Task: estimate the r2SCAN+rVV10 result for the etch step (*Ge)Ge(OH)3 + HF(g) → *GeH + GeF(OH)3(g) (HF breaking the last Ge-Ge back bond) on H-covered Ge(111) with one adatom bound to each topmost Ge (periodic slab with a lateral area of 1.25 nm²).
Answer: zero-point correction to the activation barrier (from the adsorbed state) -0.14 eV, zero-point correction to the transition-state energy (relative to the separated reactants) -0.03 eV, zero-point correction to the adsorption energy before reaction 0.11 eV and zero-point correction to the reaction energy (from the separated reactants to the separated products) -0.02 eV

Q: What does rev-vdW-DF2 give for CH3CH(CH3)OH* → CH3CH(CH2)OH* + H* on Ir(111) precovered with 1.9 hfac nm⁻² (1.61 nm² cell, hfac: hexafluoroacetylacetonate) (remark: this method missed its lab check on clean surfaces' barriers; the clean surface's cell may differ in width)?
A: The energy of the transition state less that on the clean surface, both relative to the gas is -0.17 eV.

Task: estimate the HSE06-D3//r2SCAN+rVV10 result for CO adsorbed on a clean amorphous HfO2 surface (associative (non-dissociative) adsorption at 0.84 nm⁻²) (remark: not checked against measurements; one small patch, and a learned potential made the glass).
Answer: adsorption energy (negative if bound) -0.75 eV

Q: What does PBEsol give for O at a vacancy of Cu near Cu on Al's site in Cu2Al3 (P-3m1) (replacing one 1a Al atom) (remark: not checked against measurements)?
A: The formation energy relative to that of interstitial O next to a vacancy of Al, vacancy on the 1a Al site is -1.00 eV.

Task: estimate the ωB97M-V/SMD//B3LYP-D4 result for the first transition state in the aqueous cleavage of the Si-Ge bond of SiH-Ge at a corner of a ten-atom cage cut from silicon and capped with H, as on a (111) face, with Si elsewhere (a cluster model of SiGe) by HF2⁻ (3 further explicit waters, etchant at 1 mol/L, associative path; at this point: Si-F forms).
Answer: Si-Ge Wiberg bond order (bond to the leaving group) 0.82, intrinsic atomic orbital charge on the central Si 0.30 e, intrinsic atomic orbital charge on the leaving Ge -0.05 e and Si-F Wiberg bond order (forming bond) 0.18

Task: estimate the r2SCAN with semicore states result for an O atom (bonded to 2 Ga and 1 Zn at 1.86 to 1.96 Å) in gallium zinc oxide (amorphous, 1 Ga per 1 Zn) (quenched, defect-free, sample ID 7) (remark: such values missed their lab check; a learned potential made the glass).
Answer: quadrupole coupling C_Q of ¹⁷O 5.33 MHz

Task: estimate the r2SCAN with half a core hole result for the O atom (of those within 4 Å) whose 1s level changes most at an O vacancy (charge +2) in amorphous In-Ga-Zn-O (In:Ga:Zn = 5:1:6) (remark: such values missed their lab check; a learned potential made the glass; some sites aren't minima in HSE06; some sites include a lasting rearrangement of the glass).
Answer: shift of the centroid of the O K-edge absorption (relative to the same atom without the defect, mean over the 5 sites where it's bonded to 1 In, 1 Ga and 2 Zn) -0.16 eV and shift of the centroid of the O K-edge absorption (relative to the same atom without the defect, mean over the 5 sites where it's bonded to 1 In and 3 Zn) -0.19 eV

Task: estimate the rev-vdW-DF2 result for SiCl2N(C(CH3)(NCH3))(CH3)* → SiClN(C(CH3)(NCH3))(CH3)* + Cl* on the Co/Si-terminated CoSi2(110) surface (remark: this method missed its lab check).
Answer: activation barrier from the adsorbed reactant 0.33 eV

Task: estimate the PBEsol result for diffusion of the pair of substitutional Ru and a vacancy on Al sites along the Σ5 (310)[001] symmetric tilt grain boundary in CsCl-type RhAl (remark: not checked against measurements; a path might leave an antisite behind; not relaxed in its magnetic state).
Answer: migration barrier (along [1-30]) 4.43 eV

Q: What does collision-limit rate theory on PBE0-D3(BJ)//ωB97X-D3(BJ) give for the gas-phase protolysis Cu(P(CH3)3)(acac) + N2H4 → Cu(P(CH3)3)(NH2NH) + Hacac (Hacac: acetylacetone (enol), acac: acetylacetonate) (remark: the same calculation in ωB97M-V missed its lab check on rates; no saddle was found, and the real rate may be far lower)?
A: The log10 of an upper bound on the rate constant in cm³ molecule⁻¹ s⁻¹ (100 °C, high-pressure limit) is -23.8, the log10 of an upper bound on the rate constant in cm³ molecule⁻¹ s⁻¹ (200 °C, high-pressure limit) is -20.5, the log10 of an upper bound on the rate constant in cm³ molecule⁻¹ s⁻¹ (300 °C, high-pressure limit) is -18.3 and the log10 of an upper bound on the rate constant in cm³ molecule⁻¹ s⁻¹ (400 °C, high-pressure limit) is -16.7.

Q: What does r2SCAN give for Al_Ga–Li_Ga in gallium nitride (charge -2, atom: Li with 4 N at 2.03 to 2.05 Å, part of the defect)?
A: The Bader charge of Li (ground state) is 0.84 e.

Q: What does rev-vdW-DF2 give for an ordered monolayer of the thiol C18H38S (R-SH → RS* + H*, R = octadecyl, H* on a surface anion) on bare hexagonal La2O3(0001) (remark: this kind of calculation missed its lab check; at one density or more, includes a rearrangement of the surface)?
A: The packing density with the lowest energy per molecule (out of 2.99, 3.74 and 4.99) is 3.74 molecules/nm².

Task: estimate the HSE06 result for Sc_Al–Y_Al in aluminum nitride (lowest-energy structure taken separately for each charge) (remark: the pair may not be bound; not checked against measurements).
Answer: change in formation energy at a hydrostatic volume change of -1.5% (charge +1, Fermi level at the valence band top) 380 meV, change in formation energy at a hydrostatic volume change of +1.5% (charge +1, Fermi level at the valence band top) -370 meV, change in formation energy at -2% biaxial strain in the (001) plane (charge +1, Fermi level at the valence band top) 764 meV, change in formation energy at -1% strain under uniaxial stress along [100] in the most favourable orientation (charge +1, Fermi level at the valence band top) 120 meV and change in formation energy at +1% strain under uniaxial stress along [100] in the most favourable orientation (charge +1, Fermi level at the valence band top) -155 meV

Q: What does rev-vdW-DF2 give for the band of the Si-O stretch of OH bonded to Si (mixed with the bend of OH bonded to Si; motion of the slab's own bonds; the higher in wavenumber of 2 such; 4 modes per cell) on α-cristobalite SiO2(101) slab bearing 4.9 single silanols (≡Si-OH) per square nanometer of surface (lateral cell size 1.6 nm²)?
A: The mean length of the stretching bonds is 1.644 Å.

Q: What does r2SCAN+rVV10 give for a shorted metal-ferroelectric-metal structure of Pca2_1 Hf0.5Zr0.5O2(001) with Ti-terminated TiN(111) as top and bottom electrodes (8 cation planes thick, ordered alloy, rock-salt TiN strained to fit the film, abrupt single-domain model, polarization counted from cubic fluorite, polarized from bottom to top, with one added O atom in the bottom electrode, one per 79 Å², neutral cell, planes counted from the interface that the polarization points away from) (remark: not checked against measurements; an electrode reconstructed; the defect may be spread over several sites; the film became distorted at an interface)?
A: The density of states at the Fermi level in cation plane 7 is 0.059 per eV per cation and the density of states at the Fermi level in cation plane 8 is 0.34 per eV per cation.

Q: What does r2SCAN+rVV10 give for the ligand transfer F* + Al(C2H5)3 → C2H5* + AlF(C2H5)2, which hands C2H5 to a top Al atom (originally bonded to 2 O and 2 F) on amorphous Al2O3 (7.2 F nm⁻²) (lateral cell area of 1.11 nm²) (remark: this method missed its lab check on barriers; a higher saddle may lie on the way; one patch of a glass that a learned potential made; the surface is metastable, as it has a lower form)?
A: The activation barrier (from the adsorbed state) is 0.59 eV, the transition-state energy (relative to the separated reactants) is -1.20 eV and the reverse barrier (from the adsorbed products) is 0.17 eV.

Q: What does PBEsol (partly with r2SCAN force constants) + T-matrix and Boltzmann transport give for W_Al in aluminum antimonide (RTA at 300 K, q = +1, S = 2/2, n_def = 1×10²⁰ cm⁻³, without phonon–carrier scattering) (remark: the same calculation in r2SCAN missed its lab check on dopants that give free carriers; the defect's scattering is probably a little low; leaves out scattering by the defect's spin or reorientation)?
A: The phonon frequency (below which 50% of the heat is carried) is 0.98 THz and the phonon mean free path (below which 50% of the heat is carried) is 250 nm.

Q: What does ωB97X-D3(BJ) give for the transition state of the gas-phase oxidative addition Rh(C2H4)(acac) + CH3OH → RhH(C2H4)(CH3O)(acac) (singlet path; acac: acetylacetonate)?
A: The magnitude of the imaginary frequency is 993 cm-1 and the total Hirshfeld charge on the first reactant's atoms is 0.19 e.

Q: What does HSE06 give for Zr on Si's site near the interface of Hf0.5Zr0.5O2/SiO2 on Si(001) (2.5 Å deep in a-SiO2 on the lower Si(001) face, interface 4, 4 O neighbours) (remark: one site in one model; shallow levels aren't counted)?
A: The stable charge across the gap of Si is 0.00 e.

Q: What does PBEsol give for tetragonal ZrO2:Ge,Ti (P42/nmc, 6.25% Ge and 6.25% Ti relative to all cations) (unstressed, disorder represented by a single Zr28Ge2Ti2O64 quasirandom cell) (remark: not checked against measurements)?
A: The shortest edge of the pseudocubic cell is 5.037 Å, the middle edge of the pseudocubic cell is 5.049 Å and the longest edge of the pseudocubic cell is 5.209 Å.

Q: What does RPBE on r2SCAN geometries give for dissolved Cd in TiC (Fm-3m) (rich limits set by the pure elements or spontaneous vacancies, ignoring other compounds) (remark: the same calculation in r2SCAN missed its lab check; this route is in doubt)?
A: The equilibrium activation energy of diffusion by Ti vacancies, from its most stable site (Ti-rich) is 7.45 eV and the equilibrium activation energy of diffusion by Ti vacancies, from its most stable site (C-rich) is 5.95 eV.

Q: What does LDA on r2SCAN+rVV10 geometries give for a zero-bias (short-circuit) capacitor with Pt(110) contacts on both sides of a P21/c HfO2(001) layer (8 cation planes, clamped to the polar-phase lattice, diad axis a along the polar phase's long axis, fcc platinum electrodes lattice-matched to the film, ideally abrupt, monodomain) (remark: not checked against measurements; the electrode is strained by up to 6.2%; an electrode reconstructed)?
A: The out-of-plane electric field in the film (magnitude) is 0.0 MV/cm.

Q: What does r2SCAN with HSE06 band edges give for Te on As's site in InAl3As4 (P-43m) (an ordered alloy, in the growth that favours it most, with chemical potentials relative to the elements of -0.38 eV for Te and -0.2 eV for As) (remark: not checked against measurements)?
A: The formation energy with Fermi level at valence band top (charge +1) is -0.45 eV, the formation energy with Fermi level at valence band top (charge -1) is 3.84 eV and the formation energy with Fermi level in mid gap is 0.63 eV.

Task: estimate the TASK result for an N dangling bond (backed by three Ga) with added F near the interface of SiO2 on the polar faces of GaN (1.1 Å into the GaN from interface 2, the N face, (000-1), of GaN against SiO2) (remark: one site in one model; shallow levels aren't counted; a lower structure may be missing; the passivant doesn't stay bonded at the defect; the defect moves or rebonds away from this site).
Answer: stable charge with the Fermi level at the VBM of GaN 0.00 e and stable charge with the Fermi level at the CBM of GaN -2 e

Q: What does r2SCAN+rVV10 give for the reaction H2O(g) → O(surface) + H2(g) on initially bare RuAl(110), after adsorbing 4.0 O per nm² (1.00 nm² cell) (remark: this method missed its lab check; a rebuilt layer, which a real surface needn't reach; r2SCAN+rVV10's magnetism here may be an artefact)?
A: The mean reaction energy (from zero up to this coverage) is -1.30 eV.

Task: estimate the r2SCAN with semicore states result for a Ga atom (bonded to 4 O at 1.83 to 1.87 Å) (the lower in coupling of 2 such) in gallium zinc oxide (amorphous, 2 Ga per 1 Zn) (quenched, defect-free, sample ID 5) (remark: such values missed their lab check; a learned potential made the glass).
Answer: quadrupole coupling C_Q of ⁷¹Ga -14.3 MHz

Task: estimate the r2SCAN result for P_Si in disilicon dinitride oxide (Cmc2_1) (charge -1, C1 symmetry, local vibrational mode: the only one, mostly of atoms other than the defect's P, in a phonon gap).
Answer: share of the mode's kinetic energy (on an N 1.77 Å from the defect's P) 0.30, share of the mode's kinetic energy (on an N 1.78 Å from the defect's P) 0.15, share of the mode's kinetic energy (on a nearby Si) 0.10, share of the mode's kinetic energy (on the defect's P) 0.08 and share of the mode's kinetic energy (on an O 1.60 Å from the defect's P) 0.08

Task: estimate the r2SCAN+rVV10 result for the reaction Br* + H* → HBr(g) (recombinative desorption) at the two atoms of the upper terrace's last dimer (Ge-Br and Ge-H) on stepped Si(001)-(2×1) (rebonded SB steps, otherwise clean) (4.73 nm² slab cell) (remark: not checked against measurements; a structure isn't fully relaxed; the steps were kept buckled, though a level form with spins is lower in some methods).
Answer: reaction energy (to the separated products) 2.12 eV

Task: estimate the PBEsol ΔSCF on r2SCAN+rVV10 geometries result for an O atom (in C6H5CoO; bonded to C, and to Ti of the surface) of the adsorbed product of the step CoCp(CO)2 → Co(C5H5)(CO)* + CO* on bare TiN(100) surface (areal coverage of 0.86 per square nanometer) (remark: not checked against measurements; the product may have lower forms).
Answer: core-level O 1s binding-energy shift (relative to O bonded to C in gaseous CoCp(CO)2, after adding the adsorbate-free surface's work function) -3.93 eV

Q: What does rev-vdW-DF2 give for Co(acac)3 adsorbed on Co/Si-terminated CoSi(100) precovered with 20.5 Co per nm² (1.56 nm² cell, acac: acetylacetonate)?
A: The shortest bond from adsorbate C to surface Co is 1.97 Å, the shortest bond from adsorbate O to surface Co is 1.95 Å, the shortest bond from adsorbate H to surface Co is 1.70 Å, the longest C-C bond length within the adsorbate is 1.51 Å, the longest Co-O bond length within the adsorbate is 1.96 Å and the longest C-O bond length within the adsorbate is 1.42 Å.

Q: What does optB88-vdW//rev-vdW-DF2 give for the reaction Pt(PF3)* → Pt* + PF3* on Si-terminated PtSi(011) (axes b < a < c) precovered with 12.7 Pt per nm² (1.58 nm² cell) (remark: the same calculation in rev-vdW-DF2 missed its lab check on clean surfaces' barriers; the layer has a lower arrangement that the search missed; the barrier may be far too high, as the path may not begin at the reactant's lowest pose; the surface itself rearranges; counts from the reactant's rearranged layer; the top may be too high, as its layer is in a higher form than the reactant's; the layer is metastable; only an estimate, as no saddle converged)?
A: The energy of the transition state less that on the clean surface, both relative to the gas is -1.04 eV.

Q: What does rev-vdW-DF2 give for the reaction HCOOH* → HCOO* + H* on Ru(0001) precovered with 5.9 CO per nm² (1.02 nm² cell)?
A: The O-H distance in the transition state (breaking bond) is 1.34 Å, the magnitude of the transition state's imaginary frequency (rigid slab) is 1023 cm-1, the net Bader charge on the adsorbate in the transition state is -0.32 e and the zero-point correction to the forward barrier is -0.21 eV.